[DFT (PBE)] orthorhombic CoNiB (Fmmm, no. 69), (110) face, d_slab = 7.2 Å: work function = 4.7 eV
[DFT (PBE)] SiC (Cm), (010) surface, 8.4 Å film: work function = 4.8 eV [measured: SiC (phase not stated): work function 3.5 eV (thermionic emission)]
[revTPSS] MgZnSn4O10 (Amm2), N substituting for O (next to 3 Sn and 1 Zn), 10% N: net spin moment of the cell = 1 μB, largest spin moment on one atom = 0.522 μB
[r2SCAN+SOC] rhombohedral Ta₂C (R3̄m, no. 166), (112̄0) face, d_slab = 7.7 Å: work function = 3.8 eV
[r2SCAN meta-GGA] cubic ordered Sr₀.₅Ca₀.₅TiO₃ (Fm3̄m, no. 225) (remark: doubtful: the cell and its end members may not have kept one structure): energy of mixing from SrTiO3 and CaTiO3 in the Pm-3m structure = 2.748 meV/atom
[DFT-LDA] L12 ScAl₃ (Pm3̄m, no. 221): density of states within about 0.2 eV of the Fermi level = 0.328 states/eV per atom, mean Fermi velocity = 7.149 10⁵ m/s
[EAM (force field)] fcc Al, (110) face, d_slab = 7.1 Å: surface energy = 1.0 J/m2 [measured: Al (Fm-3m): mean surface energy 1.08 J/m² (polycrystal)]
[rVV10] monoclinic ordered GeS₀.₅Se₀.₅ (P2₁/m, no. 11): bulk modulus = 30 GPa
[revPBE] rhombohedral Ag₂Cu₂Al (R3m, no. 160), silicon substitutional on aluminum, doped with 14.3% silicon: density of states within about 0.4 eV of the Fermi level = 0.292 states/eV per atom
[HSE06@PBE] Ge2SnSiO8 (Immm): calculated band gap = 3.8 eV
[HSE06 hybrid DFT] AlNbO4 (Pnc2), Co substituting for Al, 1 in 4: calculated widest gap near the Fermi level = 4.050 eV, calculated gap between filled and empty levels = 4.050 eV
[DFT-LDA] α-cristobalite SiO2 (P41212), (001) surface, 8.6 Å film: electron affinity = 4.5 eV [measured: SiO2 (amorphous): electron affinity 0.9 eV (298 K)]
[DFT (PBE)] h-BN-type MgO: calculated band gap = 3.3 eV [measured: MgO (Fm-3m): band gap 7.8 eV (direct)]
[DFT (PBEsol)] orthorhombic Sn₂CGe (Pmn2₁, no. 31), nitrogen substitutional on carbon, substituted fraction x = 1/8: density of states within about 0.4 eV of the Fermi level = 0.153 states/eV per atom
[MACE-MPA-0+D3(BJ) (machine-learned potential)] monoclinic SnPt₂S₃Se₃ (Cm, no. 8) (remark: without LO-TO splitting): highest zone-center phonon = 326 cm-1
[HSE06@PBE] cubic AlN (F4̄3m, no. 216), (110) face, d_slab = 18.6 Å: ionization potential = 6.6 eV [measured: AlN (P63mc): ionisation energy 9.5 eV (air-exposed epitaxial film, unchanged after sputter and anneal, synchrotron ARUPS)]